Q: What does HSE06 hybrid DFT give for Sr<sub>2</sub>Te<sub>3</sub>Se (space group #1) (remark: doubtful: it includes the strain energy of another functional's geometry)?
A: The energy of mixing ΔE<sub>mix</sub> (reference states: SrSe<sub>2</sub> and SrTe<sub>2</sub>, both in space group C2/c) is 33.78 meV/atom.

Q: What does HSE06 hybrid DFT give for Sr4Te3Se5 (space group P1) (remark: doubtful: it includes the strain energy of another functional's geometry)?
A: The energy of mixing ΔE<sub>mix</sub> (reference states: SrSe<sub>2</sub> and SrTe<sub>2</sub>, both in space group C2/c) is 17.81 meV/atom.